Computed values

KNaZnO2 (C2/c, #15), (001) slab, 8.9 Å film
functional: r2SCAN
E_surf: 0.55 J/m^2

YFe4As2 (P42/mnm, #136), (100) slab, 7.1 Å film
functional: r2SCAN
remark: doubtful
E_surf: 1.53 J/m^2

Nb4W2Mo3 (P-3m1, #164), (11-20) slab, 4.5 Å film
functional: r2SCAN
E_surf: 2.86 J/m^2

Pb4SnS5 (C2/m), (010) surface, 6.2 Å film
functional: LDA
remark: doubtful: it includes the strain energy of another functional's geometry
E_surf: 0.67 J/m^2